{"formula": "Ta3VW4", "sg": "P4/mmm", "xc": "r2SCAN", "formation energy per atom [eV atom⁻¹]": -0.07}
{"formula": "orthorhombic Ti6Mn3TlIn2", "sg": "Cmmm", "xc": "PBEsol", "remark": "doubtful: it relaxed to a cell whose proportions differ from the given one's by over 8%", "formation energy per atom [eV atom⁻¹]": -0.24}